Simulation summary

When CH3F adsorbed on the Mo (321) facet is calculated with rev-vdW-DF2, the ΔZPE of adsorption is 0.03 eV, the sum of net atomic Bader charges over the adsorbate is -0.05 e, the adsorption-induced work function change at a coverage of one adsorbate per 1.11 nm² is -0.51 eV and the wavenumber of the stiffest harmonic adsorbate mode is 3078 cm^-1.